Mg-Ni-Ga compound MgNi$_4$Ga$_8$ (I4/mmm) by DFT (r2SCAN) => Bader volume averaged over Mg sites 6.3 Å3, Bader volume averaged over Ni sites 13.2 Å3, Bader volume averaged over Ga sites 15.2 Å3
RbCaCrCl$_6$ (rubidium calcium chromium chloride) (P$\bar{3}$1c) by r2SCAN+U+rVV10 shifted to the HSE06 gap => long-wavelength refractive index 1.67, high-frequency relative permittivity 2.80, index of refraction at 589 nm 1.70, birefringence in the long-wavelength limit 0.014, optical anisotropy Δn (589 nm) 0.016, V-number 30
Sm$_2$Cu$_3$As$_3$ (samarium copper arsenide) (Pnma) by DFT (r2SCAN) => ⟨q$_{Bader}$⟩(Sm) 1.65 e, ⟨q$_{Bader}$⟩(Cu) 0.08 e, ⟨q$_{Bader}$⟩(As) -1.18 e
MgTi$_2$O$_4$ (magnesium titanium oxide) (P1) by r2SCAN+U => electron effective mass m$_n$* (density of states) 5.5 m_0, effective density of states in the conduction band at 300 K 3.3e+20 cm⁻³, gap to the next-higher conduction band in the same spin channel 0.06 eV, E$_{CBM}$(opposite spin) − E$_{CBM}$ 0.15 eV, effective hole mass 4.7 m_0, m*$_{DOS}$,h 7.1 m_0
MgPt3O6 (Cmmm) by DFT (r2SCAN) => energy offset between the first and second valence bands 1.20 eV
TiMo$_5$Si$_2$ (titanium molybdenum silicide) (P$\bar{4}$m2) by DFT (r2SCAN) => real part of the dielectric constant at a wavelength of 633 nm 9.3, imaginary relative permittivity (2nk) at 633 nm 35
Ba2Nb2O7 (C2/m) by r2SCAN shifted to the HSE06 gap => direct-transition absorption onset at α = 1 × 10⁴ cm⁻¹ 6.02 eV, computed optical absorption onset relative to E$_g$ 0.21 eV, direct-transition absorption onset at α = 10 × 10⁴ cm⁻¹ 6.17 eV, direct optical absorption coefficient α at λ = 589 nm 0.00 per μm, photovoltaic efficiency limit of a 0.5 μm film from direct optical transitions 0.0 %
Zr-Ti-Rh compound ZrTi$_5$Rh$_6$ (Cmmm) by DFT (r2SCAN) => ρλ along the worst axis 17.0 ×10⁻¹⁶ Ω m², transport spin polarization -19 %
AlCr$_3$VS$_8$ (aluminum chromium vanadium sulfide) (R3m) by DFT (r2SCAN) => occupation n_3p per Al atom 1.6, occupation n_3d per Cr atom 4.7, occupied Cr 3d band center relative to the valence band maximum -2.29 eV, occupation n_3d per V atom 3.6, occupied V 3d band center relative to the valence band maximum -2.53 eV, occupation n_3p per S atom 4.6
HfZr5P6 (C2/m) by DFT (r2SCAN) => width of the hyperbolic region 0.00 eV, average interband ε₂ between 800 and 2500 nm 15
Sn$_2$AsSe (R$\bar{3}$m) by r2SCAN+rVV10 => bulk elastic modulus 65 GPa
YbRu$_2$P$_2$ (ytterbium ruthenium phosphide) (I4/mmm) by DFT (r2SCAN) => electric field gradient V$_{zz}$ at Ru 1.36 ×10²¹ V/m², EFG asymmetry parameter η at the Ru site 0.00, abs(C$_Q$) for Ru 15.1 MHz, frequency of the uppermost Ru NQR line 4.53 MHz, electric field gradient V$_{zz}$ at P 3.95 ×10²¹ V/m², EFG asymmetry parameter η at the P site 0.00